r²SCAN+rVV10 predicts that K2S2 (P-62m) has a m*_DOS (electrons) of 0.84 mₑ, a conduction band effective density of states Nc at 300 K of 1.9e+19 per cm³, a ΔE to next CB of 0.20 eV, an effective mass (holes) of 2.2 mₑ, a hole DOS mass mdh of 3.6 mₑ and a NV (300 K) of 1.7e+20 per cm³.